With rev-vdW-DF2//r²SCAN+rVV10, we obtain for H2O adsorbed on bare NiO(100) (coverage 0.73 per nm², intact) (remark: not checked against measurements; no Hubbard U) an adsorption energy (negative if bound) of -0.60 eV. With RPBE//rev-vdW-DF2, we obtain for MoO2Br2* on Mo(111) (remark: the same calculation in rev-vdW-DF2 missed its lab check) an adsorption energy E_ads (negative = bound) of -4.53 eV and an E_form using solid Mo and HBr, H2O and H2 gases as references of -5.40 eV. Calculations on adsorbed HCl on the Al-terminated γ-TiAl(110) surface with optB88-vdW//rev-vdW-DF2 (remark: the same calculation in rev-vdW-DF2 missed its lab check) yield an adsorption energy E_ads (negative = bound) of -0.27 eV. Calculations on atomic N adsorbed on fluorinated monoclinic HfO2(-111), with 18.3 F per nm² (coverage 0.76 per nm²) with HSE06-D3//r²SCAN+rVV10 (remark: not checked against measurements; the surface is metastable, as it has a lower form; a bond of the surface opens) yield an adsorption energy (negative if bound) of -0.73 eV and an adsorption energy referenced to half a gas-phase N2 molecule of 4.18 eV. With rev-vdW-DF2, we obtain for Al(CH3)3 adsorbed on the CO-precovered (8.5 nm⁻²), Al/Ni-terminated NiAl(110) surface (0.94 nm² cell) (remark: this method missed its lab check on clean surfaces; it may split as it lands) an adsorption energy E_ads (negative = bound) of -0.39 eV. Calculations on GaMe3 adsorbed on TiN(111), with a full layer of O in the places of the next N, and H on one O in three (coverage 1.08 per nm², intact) with r²SCAN+rVV10 (remark: not checked against measurements; an idealized termination) yield an adsorption energy (negative if bound) of -1.16 eV. With r²SCAN+rVV10, we obtain for graphene-adsorbed HF (free-standing sheet, no substrate) (coverage 0.77 per nm², intact) (remark: not checked against measurements) an adsorption energy (negative if bound) of -0.15 eV. Calculations on SiF4/a-SiO2 with 4.1 surface Si-CH3 groups per nm² (coverage 0.69 per nm², intact) with r²SCAN+rVV10 (remark: not checked against measurements; one small patch, and a learned potential made the glass) yield an adsorption energy (negative if bound) of -0.42 eV. With ωB97M-V//r²SCAN+rVV10, we obtain for SiH4 adsorbed on Si(111), with one CH3 on each top Si atom (coverage 0.87 per nm², intact) (remark: not checked against measurements) an adsorption energy (negative if bound) of -0.17 eV. Calculations on Hf(NMe2)4 adsorbed on bare β-Si3N4(0001) (coverage 0.67 per nm², intact) with ωB97M-V//r²SCAN+rVV10 (remark: not checked against measurements; partly dissociated, with a bond stretched by over 18%; the surface is metastable, as it has a lower form) yield an adsorption energy (negative if bound) of -9.31 eV. With r²SCAN+rVV10//rev-vdW-DF2, we obtain for H2 adsorbed on Ir(111) with an F precoverage of 13.6 nm⁻² (1.03 nm² cell) (remark: the same calculation in rev-vdW-DF2 missed its lab check on clean surfaces) an adsorption energy E_ads (negative = bound) of -1.10 eV. With r²SCAN+rVV10, we obtain for WF6 adsorbed on a free monolayer of MoS2, with one top S in 16 missing (coverage 0.72 per nm², intact) (remark: not checked against measurements) an adsorption energy (negative if bound) of -0.33 eV. With r²SCAN+rVV10//rev-vdW-DF2, we obtain for TiI4/Al3Ti(110) (Al-terminated) (remark: the same calculation in rev-vdW-DF2 missed its lab check; may include the slab's own magnetism) an adsorption energy E_ads (negative = bound) of -2.67 eV and an E_f [reference phases: Ti(s), HI(g), H2(g)] of -7.44 eV. Calculations on HNMe2 adsorbed on hydroxylated monoclinic ZrO2(-111), with 4.5 bridging OH per nm² (coverage 0.75 per nm², intact) with HSE06-D3//r²SCAN+rVV10 (remark: not checked against measurements) yield an adsorption energy (negative if bound) of -1.40 eV. With rev-vdW-DF2, we obtain for Al(CH3)3 on the mixed aluminum/cobalt-terminated CoAl (110) surface (remark: this method missed its lab check; some starts fell apart, so it may be short-lived) an adsorption energy E_ads (negative = bound) of -1.33 eV and an E_f [reference phases: Al(s), CH4(g), H2(g)] of 0.68 eV. Calculations on ZnEt2 adsorbed on a free monolayer of WSe2 (coverage 0.66 per nm², intact) with ωB97M-V//r²SCAN+rVV10 (remark: not checked against measurements) yield an adsorption energy (negative if bound) of -0.60 eV.